Calculated properties

Al3InGa2P3As3 (Cm) was studied in PBEsol+D3(BJ) (remark: doubtful: it includes the strain energy of another functional's geometry), where its enthalpy of mixing ΔH_mix from the R3m end members AlGaPAs and AlInPAs equals -2.402 meV atom⁻¹.